First-principles data

We ran r²SCAN on the (211) facet of ScWB₄ (#10) and found that its work function is 4.50 eV.
When the (010) facet of HfTaPt₄ (#38) is calculated with r²SCAN, the work function is 5.10 eV.
We ran r²SCAN on the (001) facet of CaZrSb (#129) and found that its work function is 2.29 eV.
When the (010) surface of Sc3ZnAl7Ge (Cmcm) is calculated with r²SCAN, the work function is 3.22 eV.
We ran r²SCAN on the (010) facet of TaMo (#74) and found that its work function is 4.62 eV.
When the (001) surface of CrRuB4 (Pmma) (no spin) is calculated with r²SCAN, the work function is 4.59 eV.
When the (213̄0) facet of CrTaN₂ (#194) is calculated with PBEsol, the work function is 4.30 eV.
We ran r²SCAN+rVV10 on the (100) facet of Sr₂HfTaO₆ (#14) and found that its work function is 3.00 eV.
When the (0001) surface of D019 Ti3In (P63/mmc) is calculated with PBEsol, the work function is 4.33 eV.
We ran r²SCAN on the (10-17) surface of CaCu2Al (R-3m) and found that its work function is 3.44 eV.
When the (101̄2) facet of HfTaB₄ (#191) is calculated with r²SCAN, the work function is 4.35 eV.
When the (201) facet of Lu₄Sb₃Se (#65) is calculated with r²SCAN, the work function is 3.49 eV.